Calculated properties

Crystal	Space group	System	Theory	Remark	Result
Mg2Cd3ZnS6	#10	-2% uniaxial strain along [001]	r2SCAN meta-GGA	-	mean atomic volume 19 Å^3/atom
Zr2VS2Se4	#156	-	PBEsol+DMFT	-	computed band-gap energy 0.0 eV
Cu7Ag	#187	+1.5% biaxial strain in the (10-10) plane	GFN1-xTB (tight binding)	-	mean atomic volume 15 Å^3/atom
Pt3Cu4	#160	-	r2SCAN meta-GGA	-	a 2.697 angstrom; length of lattice vector c 44.71 angstrom; volumetric mass density 14.84 g/cm^3; mean nearest-neighbor separation 2.579 angstrom; shortest center-to-vertex distance in the Cu coordination polyhedron 2.503 angstrom; maximum first-shell bond length around copper 2.697 angstrom
RhNi2Cu2Al5	#99	-	r2SCAN meta-GGA	-	mean atomic volume 13 Å^3/atom
Cu2Au3Sn	#65	on the lattice of Cu2In3Sn	DFT (PBEsol)	-	DOS near EF (about ±0.2 eV) 0.352 states/eV per atom
Na2CO3	P63/mmc	-0.5% biaxial strain in the (0001) plane	DFT (PBEsol)	-	ΔE vs. the undeformed cell 0.270 meV atom⁻¹; mean biaxial stress (tension positive) -0.647 GPa
SrPbMo2O8	#82	+1.6% uniaxial strain along [001]	DFT (PBEsol)	-	ΔE vs. the undeformed cell 0.679 meV atom⁻¹; σ (uniaxial, tension positive) 1.131 GPa
Cd3Zn2Se4Te	Imm2	-	DFT (PBEsol)	-	lowest zone-centre optic mode frequency (negative when imaginary) 30.22 1/cm
AgZnGaSe3	#8	+1% uniaxial strain along [010]	r2SCAN+D3(BJ)-ATM	-	computed direct band gap 0.617 eV
Mn3Se4	#227	-	SevenNet-0 (machine-learned potential)	not the ground state	lowest zone-centre optic mode frequency (negative when imaginary) 63.00 1/cm
Mn2P2O7	P21/c	-	r2SCAN0	-	magnetic moment per atom 0.9 μB per atom